Crystal	Space group	System	Theory	Net spin moment of the cell [μB]	Largest spin moment on one atom [μB]
monoclinic bismuth niobate	C2/c, no. 15	Mo-on-Nb substitution, 1/4 substitution	rMS-RPBEl	0.999	0.764